Au2V3S6Te (#189) by DFT (PBEsol) => heat of formation -0.79 eV/atom
PdPtGeSi (#6) by MACE-MPA-0 (machine-learned potential) => heat of formation -0.54 eV/atom
HfTi2N3 (#164) by DFT-LDA (remark: doubtful: it includes the strain energy of another functional's geometry) => heat of formation -2.14 eV/atom
InGaSe2 (#23) by DFT (PBE) => heat of formation -0.50 eV/atom
LuNi4P2 (#136) by DFT-LDA (remark: doubtful: it includes the strain energy of another functional's geometry) => heat of formation -0.93 eV/atom
Cd3Y2In3 (#187) by r2SCAN meta-GGA (remark: doubtful: it includes the strain energy of another functional's geometry) => heat of formation -0.13 eV/atom
MgGeZn2O4 (#156) by DFT-LDA => heat of formation -1.78 eV/atom
CuCr2S4 (copper thiochromite) (#10) by DFT (PBE) => heat of formation -0.55 eV/atom
Al3PAsSb (#8) by DFT (PBEsol) => heat of formation -0.34 eV/atom
TiTaC (#156) by DFT (PBE) => heat of formation -0.63 eV/atom
TaSnS2Se2 (C2/m) by DFT-LDA (remark: doubtful: it includes the strain energy of another functional's geometry) => heat of formation -0.68 eV/atom
SrCaMn2O5 (#47) by DFT (PBEsol) => heat of formation -2.31 eV/atom